First-principles data

O vacancy close to the o-Hf0.5Zr0.5O2(100)/a-Al2O3 heterointerface, 0.8 Å into the orthorhombic Hf0.5Zr0.5O2 from interface 1, at a site bonded to 1 Al + 1 Hf + 1 Zr
functional: hybrid DFT (HSE06)
remark: one site in one model; shallow levels aren't counted
most stable charge state for E_F at the valence band maximum of orthorhombic Hf0.5Zr0.5O2: 2 e
equilibrium defect charge state for E_F at the orthorhombic Hf0.5Zr0.5O2 CBM: 0.00 e

O_i near the o-Hf0.5Zr0.5O2(100)/a-SiO2 interface, 0.1 Å into the orthorhombic Hf0.5Zr0.5O2 from interface 1, bonded to 2 Hf + 1 Zr at charge +1, bonded to 1 Hf + 1 Si + 1 Zr at charge -2
functional: HISS
remark: one site in one model; shallow levels aren't counted; the defect moves or rebonds away from this site
most stable charge state for E_F at the valence band maximum of orthorhombic Hf0.5Zr0.5O2: 1 e
equilibrium defect charge state for E_F at the orthorhombic Hf0.5Zr0.5O2 CBM: -2 e